Calculated properties

revPBE+D3(BJ) gives ordered Sn0.2Si0.8C [R3m] a direction-averaged hole mass m_h (harmonic mean) of 0.611 mₑ.
revPBE+D3(BJ) gives KNaMgF4 [I4mm] (remark: doubtful) a direction-averaged hole mass m_h (harmonic mean) of 4.086 mₑ.
GLLB-SC gives ordered In0.5Sc0.5N [P3m1] (+2% uniaxial strain along [1-100]) (remark: doubtful) a direction-averaged hole mass m_h (harmonic mean) of 0.616 mₑ.
PBE+D3(BJ) gives ordered Cd0.5Hg0.5Cl0.75I1.25 [Pmm2] (+1% biaxial strain in the (001) plane) a direction-averaged hole mass m_h (harmonic mean) of 0.816 mₑ, a ΔE vs. the undeformed cell of 0.339 meV/atom and an avg. in-plane stress (+ = tension) of 0.151 GPa.
DFT-LDA gives S2SiO6 [P21/c] (on the lattice of Se2SiO6) a direction-averaged hole mass m_h (harmonic mean) of 2.610 mₑ.
PW91 gives In2Au2O3S3 [C2] a direction-averaged hole mass m_h (harmonic mean) of 0.806 mₑ.
vdW-DF2 predicts that hexagonal potassium antimonide (at 1 GPa) (remark: doubtful) has a direction-averaged hole mass m_h (harmonic mean) of 1.122 mₑ.
DFT (PBEsol) predicts that ilmenite sodium antimonate [R-3] (remark: doubtful) has a direction-averaged hole mass m_h (harmonic mean) of 4.422 mₑ.
DFT (PBE) predicts that the lutetium aluminum niobium oxide Lu4AlNbO10 [Cc] (-3.6% biaxial strain in the (100) plane) (remark: doubtful) has a direction-averaged hole mass m_h (harmonic mean) of 4.647 mₑ.
r2SCAN meta-GGA gives Lu2CH2 [I-4m2] (on the lattice of Y2CH2) a direction-averaged hole mass m_h (harmonic mean) of 0.552 mₑ.
DFT-LDA gives the calcium scandium vanadium oxide Ca2ScVO6 [I4/m] (+2% biaxial strain in the (001) plane, other dimensions held) (remark: doubtful) a direction-averaged hole mass m_h (harmonic mean) of 2.378 mₑ.
GLLB-SC gives wurtzite aluminum antimonide [P63mc] a direction-averaged hole mass m_h (harmonic mean) of 0.263 mₑ. Experimentally, AlSb (F-43m) has a hole mass of 0.4 m_e (mean value).
DFT (PBEsol) predicts that the scandium indium aluminum nitride ScInAlN3 [I4mm] has a direction-averaged hole mass m_h (harmonic mean) of 0.591 mₑ.
WC gives cotunnite-type strontium hydride a direction-averaged hole mass m_h (harmonic mean) of 2.551 mₑ.
rev-vdW-DF2 gives the tin cadmium oxide SnCdO2 [Cmc21] a direction-averaged hole mass m_h (harmonic mean) of 0.603 mₑ.
DFT (PBE) gives Al6P2As3Sb [Cm] (remark: doubtful) a direction-averaged hole mass m_h (harmonic mean) of 0.285 mₑ.